Zn2SeS (P-4m2) was studied in r2SCAN, where its calculated band gap equals 2.15 eV.
Within r2SCAN, NbRbF6 (R-3) is found to have a calculated band gap of 6.15 eV.
ZnNiDy4 (F-43m) was studied in PBEsol+DMFT at 600 K with a fixed double counting, paramagnetic (remark: 4f levels left out; 4f moments left out), where its paramagnet's gap by DMFT equals 0.0 eV, its mass enhancement by DMFT equals 1.02, its electronic heat capacity coefficient γ by DMFT, per formula unit equals 13.3 mJ/(mol K²), its largest instantaneous local moment along one axis by DMFT equals 1.02 μB and its paramagnet's largest lasting local moment along one axis by DMFT equals 0.04 μB.
CdAg6F12 (R-3) was studied in r2SCAN, where its volume equals 14.9 Å³ per atom.
Within the relaxation of a second structure type (r2SCAN), chalcopyrite MgGeAs2 is found to have a calculated change of the functional's gap to the α-NaFeO2-type form of -1.22 eV and a change of volume to the α-NaFeO2-type form of -19.2 %.
WTaO5 (C2/c) was studied in r2SCAN+U, where its bulk modulus equals 226 GPa.
Within r2SCAN+U, MnCuCl3 (C2/c) is found to have a largest atomic moment of 4.48 μB, a magnetisation of 0.00 T and a lead of parallel spins over the best other order of -1 meV per magnetic atom.
The (10-13) surface of Mn3Pt (P63/mmc) was studied in r2SCAN, where its surface energy equals 1.74 J/m².